DFT results

r2SCAN+rVV10 run on Cl1 Li1 Se1 Sr1 (R-3m, rhombohedral) finished: formation energy per atom = -2.19 eV per atom
DFT (r2SCAN) run on Ag1 As1 S4 Sn1 (Imma, orthorhombic) finished: V_zz(Ag) = -0.43 ×10²¹ V/m², asymmetry parameter η of the Ag EFG tensor = 0.67, V_zz(Sn) = -4.83 ×10²¹ V/m², asymmetry parameter η of the Sn EFG tensor = 0.42, V_zz(As) = 1.04 ×10²¹ V/m², asymmetry parameter η of the As EFG tensor = 0.40
DFT (r2SCAN) run on SrSc2O4 (strontium scandate) (C2/c, monoclinic) finished: K/μ = 2.05, v_l = 7.21 km/s, S-wave velocity V_S = 3.92 km/s, v_m = 4.37 km/s, T_Debye = 549 K, amorphous limit of the lattice thermal conductivity = 1.5 W/mK
r2SCAN+rVV10 run on K5AgBi2 (R-3m) finished: formation energy per atom = -0.45 eV per atom